DFT results

W3Pt in Pm-3n by SevenNet-0 (machine-learned potential) => formation enthalpy -0.13 eV atom⁻¹
Ba3Ta4O12 in Im-3m by rMS-RPBEl (remark: doubtful: it includes the strain energy of another functional's geometry) => formation enthalpy -2.75 eV atom⁻¹
Al4Cu4Te3SeS4 in #1 by r²SCAN-L (remark: doubtful: it includes the strain energy of another functional's geometry) => formation enthalpy -0.67 eV atom⁻¹
Al3V2 in #213 by r²SCAN+rVV10 => formation enthalpy -0.17 eV atom⁻¹
CrBaS2 in #129 by DFT-PBEsol => formation enthalpy -1.32 eV atom⁻¹
DyAl3 in Pm-3m by DFT-r2SCAN => formation enthalpy -0.42 eV atom⁻¹
AlAg6 in #148 by DFT-HSE06 (remark: doubtful: it includes the strain energy of another functional's geometry) => formation enthalpy -0.04 eV atom⁻¹
In2Pt4YCa in #187 by BEEF-vdW (remark: doubtful: it includes the strain energy of another functional's geometry) => formation enthalpy -0.81 eV atom⁻¹
L12 TaRh3 in Pm-3m by r²SCAN+D3(BJ) => formation enthalpy -0.66 eV atom⁻¹
Mo5Ti2Ta in #131 by DFT-HSE06 (remark: doubtful: it includes the strain energy of another functional's geometry) => formation enthalpy -0.06 eV atom⁻¹
VTaRu2O8 in #44 by DFT-PBEsol => formation enthalpy -1.92 eV atom⁻¹
Pt8SrBa3Ge2Sb6 in #42 by DFT-PBEsol => formation enthalpy -0.80 eV atom⁻¹